[r²SCAN] tetragonal Zr₂Ti₂CrN₅ (space group I4/mmm, tetragonal), neutral nitrogen-site vacancy (V_N) (next to 1 Cr, 1 Ti and 4 Zr), 50-atom host supercell: density of states within about 0.4 eV of the Fermi level = 0.369 states/eV per atom, spin polarisation near the Fermi level = 5.91 %, net spin moment of the cell = 14.85 μB, largest spin moment on one atom = 2.845 μB
[HSE] ordered PtS₁.₅Se₀.₅, substitutional rhodium impurity at the platinum site (Rh_Pt) (site 3 of 3) in a sheet, site fraction 1/12: work function = 6.64 eV
[GGA-PBEsol] cubic Ta₇Ag (space group Im3̄m, cubic) (remark: doubtful: two programs disagree under PBEsol): refractive index at 589 nm = 2.646, extinction coefficient at 589 nm = 4.050, extinction coefficient at 193 nm = 2.722
[HSE] tetragonal Ti₂Ni₂Al (space group P4/mbm, tetragonal), (100) slab, 13.4 Å thick film: calculated band gap = 0.00 eV
[GGA-PBEsol] Y2TaNbN4O2 (space group Pm): volume = 12.8 Å³/atom
[GGA-PBEsol] triclinic Sr₂CaIn₂As₄ (space group P1̄, triclinic), neutral indium-on-arsenic antisite defect (In_As) (next to 1 Ca, 3 In and 3 Sr), 36-atom simulation cell, with respect to the elemental phases: formation energy = 1.78 eV
[GGA-PBEsol] rhombohedral Ag₃SnSe₃ (space group R3̄, rhombohedral), neutral silver-on-tin antisite defect (Ag_Sn), 28-atom simulation cell, with respect to the elemental phases: formation energy = 1.10 eV
[GGA-PBEsol] orthorhombic CaLa₁₃Zr₂ (space group Amm2, orthorhombic), intermediate pair configuration (remark: doubtful): interaction energy of the pair (negative for attraction) = 0.058 eV
[PET-OMat-S (machine-learned potential)] AgSn (space group I4/m), (100) surface, 5.3 Å film: surface energy = 0.43 J/m2
[GAM] monoclinic BTO (space group Pm, monoclinic), substitutional germanium impurity at the oxygen site (Ge_O) (next to 1 Ti), site fraction 1/18 (remark: doubtful: it includes the strain energy of another functional's geometry): substitution energy = 7.73 eV
[GGA-PBEsol] orthorhombic Ir₆Fe₃Ni₅ (space group Amm2, orthorhombic): density of states within about 0.4 eV of the Fermi level = 1.152 states/eV per atom, spin polarisation near the Fermi level = -1.24 %, shear modulus (Hill average) = 140.7 GPa, Young's modulus (Hill average) = 358.5 GPa, largest spin moment on one atom = 2.684 μB, energy of mixing from Ir3Ni4 and Ir3Fe4 in the I4/mmm structure = -41.08 meV/atom
[r2SCAN+rVV10] Ta5Ru (space group C2/m), (110) surface, 9.2 Å film (remark: doubtful: it includes the strain energy of another functional's geometry): surface energy = 3.32 J/m2
[r²SCAN] FeCo2Ga (space group Fm-3m), Zn substituting for Fe, 1 in 8: substitution energy = 1.18 eV
[r²SCAN] monoclinic Pd₅Sn (space group C2/m, monoclinic): density of states within about 0.4 eV of the Fermi level = 0.735 states/eV per atom
[SevenNet-0 (machine-learned potential)] trigonal Zr₃Ta₂AlC₂ (space group P3m1, trigonal), (112̄0) slab, 6.3 Å thick film: surface energy = 2.04 J/m2
[MACE-MPA-0 (machine-learned potential)] CsHgBrI2 (space group P21/m): formation energy = -1.06 eV/atom
[r²SCAN] tetragonal Fe₃GaAl₂ (space group P4/mmm, tetragonal) (remark: doubtful): density of states within about 0.4 eV of the Fermi level = 0.904 states/eV per atom, largest spin moment on one atom = 1.889 μB
[r²SCAN] monoclinic Sc₂Ga₃AlN₆ (space group P2/m, monoclinic), neutral scandium-site vacancy (V_Sc), 24-atom host supercell: mean outward shift of the defect site's first shell of neighbours = 0.050 Å, largest shift of a host atom = 0.150 Å
[HISS] VWSn (space group I4/mmm): calculated band gap = 0.00 eV
[r²SCAN] monoclinic ordered RhAs₀.₅Sb₀.₅ (space group P2₁/c, monoclinic): volume = 17.1 Å³/atom
[revPBE0] trigonal GaB₂P₂Sb (space group P3m1, trigonal): calculated widest gap near the Fermi level = 1.597 eV, calculated gap between filled and empty levels = 1.597 eV
[EV93] monoclinic HfSn₄SSe₉ (space group Cm, monoclinic): electron effective mass = 0.68 m_e
[OFR2] orthorhombic TaNb₂AsP₂ (space group Imm2, orthorhombic), neutral interstitial arsenic (Asᵢ), 48-atom simulation cell, with respect to the elemental phases (remark: doubtful: it includes the strain energy of another functional's geometry): formation energy = 4.30 eV
[optB88-vdW] tetragonal CrNi₄ (space group I4/m, tetragonal) (remark: doubtful: it includes the strain energy of another functional's geometry): formation energy = -0.02 eV/atom